MnCoGe (P63mc, #186) was studied in r²SCAN, where its volume equals 12.8 Å³/atom.